First-principles data

| Crystal | Symmetry | System | Method | Result | observed |
|---|---|---|---|---|---|
| Pb3P4O13 | P-1 | - | hybrid DFT (HSE06) | magnetic moment 0.00 Bohr magnetons per atom | - |
| Ti3Nb3N | Fd-3m | - | DFT (r2SCAN) | volumetric mass density 6.67 g/cm3; energy above the lowest-energy combination of other phases 273 meV atom⁻¹; atomisation energy per atom 5.80 eV/atom; density of states at the Fermi level 1.05 per eV per atom | - |
| tetragonal CaTiO3 | I4/mcm | - | hybrid DFT (HSE06) | calculated direct band gap 3.86 eV | CaTiO3 (orthorhombic perovskite, Pnma): smallest direct gap = 3.5 eV (Gamma-Gamma, approximate) |
| Ga5As3Te3 | Cm | - | hybrid DFT (HSE06) | V/N 26.5 Å³ per atom | - |
| HfZr3O | Pm-3m | - | r2SCAN+rVV10 | E_f -1.21 eV/atom | - |
| RbNa5Bi2 | P3m1 | - | r2SCAN+rVV10 | bulk elastic modulus 15 GPa | - |
| SrCaRu2O6 | Pmc21 | - | DFT (r2SCAN) | largest atom-resolved magnetic moment 1.12 Bohr magnetons; μ0M 0.40 T; absolute spin polarisation at the Fermi level 100 %; magnetic energy difference ΔE = E_other − EFM (lowest-energy other order) 60 meV per magnetic atom | - |
| Fe4GaAl3 | I4/mmm | (112)-oriented surface | DFT (r2SCAN) | electron work function 4.47 eV | - |